Calculated properties

In3Ga2AlP6 (Cm); PET-MAD-S 1.6+D3(BJ) (machine-learned potential); bulk modulus: 73 GPa
ordered Sn0.75Si0.25Se2 (P-3m1); revPBE+D3(BJ) (remark: doubtful: it includes the strain energy of another functional's geometry); formation energy: -0.35 eV per atom